Calculated properties

[DFT-LDA] Zn₄Pb₂Se₄TeS (Cm), cell parameters taken from Zn₄Hg₂Se₄TeS (remark: doubtful: the gap is so narrow that the bands may be crossed or inverted): calculated band gap = 0.14 eV
[DFT (r2SCAN)] BaAuGe2 (R-3m): ρ_calc = 8.033 g/cc, nearest-neighbor distance averaged over all atoms = 2.820 Å, unit cell dimension a = 4.345 Å, c-axis length = 18.18 Å, avg. NN distance at the Au site (6 neighbors) = 2.657 Å
[DFT (r2SCAN)] Pb₄GeS₄Se (R3m), cell parameters taken from Pb₄SnS₄Se: calculated E_g (direct) = 0.825 eV
[DFT (r2SCAN)] BaLa2Ir (R3m): Debye temperature from elastic constants = 116.7 K
[hybrid DFT (HSE06)] PbRuTeO₆ (P312), ε_biax = +2% in the (0001) plane, all other strains zero: nearest-neighbor distance averaged over all atoms = 2.030 Å, min. Te–1NN distance = 1.949 Å, maximum first-shell Te–neighbour separation r_max = 1.949 Å
[TM] CsKLiInCl₆ (P3m1): volume per atom = 26.5 Å³/atom
[PET-MAD-S 1.6 (machine-learned potential)] InGa₅P₃Sb₃ (P3m1), biaxially strained by -3% in the (11-20) plane (remark: without LO-TO splitting): top zone-centre optical mode = 384 1/cm
[RPA@r2SCAN] BeS (P-3m1): ΔE_f = -1.25 eV atom⁻¹; vs experimental value: BeS (F-43m): formation enthalpy -55.8 kcal/mol (298 K)
[DFT (PBEsol)] Ba₂PtCuSb₂ (P-6m2): resistivity–mean free path product in the basal plane = 21.76 10⁻¹⁶ Ω m², ρ_0λ along c = 351.6 10⁻¹⁶ Ω m², Poisson's ratio (Hill) = 0.293, polycrystalline P-wave velocity = 3.547 km s⁻¹, polycrystalline shear wave velocity = 1.918 km s⁻¹, Debye temperature from elastic constants = 208.6 K
[MACE-MPA-0 (machine-learned potential)] Na₂SiP₂ (Ibam): ΔE_f = -0.42 eV atom⁻¹
[MACE-MPA-0 (machine-learned potential)] Sr₂PtCo₃ (R-3m): volume per atom = 18.1 Å³/atom
[SevenNet-0 (machine-learned potential)] HfPtNi₂ (P4/mmm): c44 = 63.43 GPa, Poisson's ratio (Hill) = 0.349, polycrystalline P-wave velocity = 4.246 km s⁻¹, polycrystalline shear wave velocity = 2.046 km s⁻¹, Debye temperature from elastic constants = 282.6 K
[MACE-MPA-0 (machine-learned potential)] Ga₂Al₃PSb₄ (R3m): lowest q = 0 optical phonon frequency ν_opt (minus sign if imaginary) = 35.53 1/cm
[SCAN] MgYAgAu (I4/mmm): ΔE_f = -0.65 eV atom⁻¹
[DFT (PBEsol)] Cs₂PuCl₆ (P-3m1), biaxially strained by +0.8% in the (11-20) plane: lattice strain Δd/d_0 of the (11-20) planes = -0.476 %
[hybrid DFT (HSE06)] KCuO (I4/mmm), ε_biax = +3% in the (001) plane, all other strains zero: calculated band gap = 2.71 eV